DFT results

[LDA] rhombohedral molybdenum disulphide, shear strain of +6.75% between the [112̄0] and [0001] directions: energy relative to the unstrained cell = 5.922 meV/atom, shear stress = 1.586 GPa
[HSE06] MnPbSb2O8 (Cmmm): volume = 12.6 Å³ per atom
[PBEsol] Cr1 Mn3 Ta4 (#123): energy of formation = -0.22 eV per atom
[MACE-MPA-0 (machine-learned potential)] α-niobium dioxide (#88), shear strain of +3.6% between the [001] and [110] directions: lowest optical phonon at the zone centre (negative if imaginary) = 67.43 cm⁻¹